Calculated properties

Crystal	Method	Shortest C–Ru bond length between adsorbate and surface [Å]	Shortest H–Ru bond length between adsorbate and surface [Å]	Largest C-C bond length inside the adsorbate [Å]	r(C–H) within the adsorbate [Å]
Ru(10$\bar{1}$1) with adsorbed cyclo-C(CH$_{2}$CH$_{3}$)CH$_{2}$CH$_{2}$CHCHCH	rev-vdW-DF2	2.16	1.78	1.53	1.28